Calculated properties

Within r²SCAN, O26 Sr23 (P4mm) is found to have a shear modulus of 47 GPa and a Young's modulus of 118 GPa.
Within GGA-PBEsol, NiAg2In6 (P-3m1) is found to have a shear modulus of 23 GPa and a Young's modulus of 63 GPa.
scheelite-type DyVO4 was studied in r²SCAN, where its shear modulus equals 67 GPa and its Young's modulus equals 175 GPa.
Ta7TlTe2 (tantalum thallium telluride) (P4/mmm) was studied in r²SCAN+rVV10, where its shear modulus equals 18.4 GPa and its Young's modulus equals 50.6 GPa.
Within r²SCAN, TbFeSi (terbium iron silicide) (P4/nmm) is found to have a shear modulus of 48 GPa and a Young's modulus of 123 GPa.
ordered Mg0.2Cd0.8O (I4/mmm) was studied in r²SCAN+rVV10, where its shear modulus equals 61 GPa and its Young's modulus equals 162 GPa.
Within r²SCAN, WMoC (P21/c) is found to have a shear modulus of 167 GPa and a Young's modulus of 428 GPa.
Within r²SCAN+rVV10, the Li-Rh-Cd-Sn compound LiRhCdSn (F-43m) is found to have a shear modulus of 38 GPa and a Young's modulus of 102 GPa.
Within r²SCAN+U+rVV10, CaNi3O6 (calcium nickel oxide) (P6_3/m) is found to have a shear modulus of 60 GPa and a Young's modulus of 155 GPa.
I8 In6 Mg3 Sn1 Te6 (P3m1) was studied in r²SCAN+rVV10, where its shear modulus equals 11 GPa and its Young's modulus equals 28 GPa.
As2 Cd1 S2 Si1 Zn2 (P-4m2) was studied in r²SCAN, where its shear modulus equals 34 GPa and its Young's modulus equals 88 GPa.
CsPt4Ge4 (cesium platinum germanide) (I4/m) was studied in r²SCAN, where its shear modulus equals 41 GPa and its Young's modulus equals 109 GPa.